Computed values

[DFT-r2SCAN] triclinic VSi2O6 (P-1), bands: r2scan: frontier d-electron bandwidth W = 0.51 eV, largest hopping integral in the frontier d bands = 0.127 eV, energy spread of the frontier d-orbital levels = 0.00 eV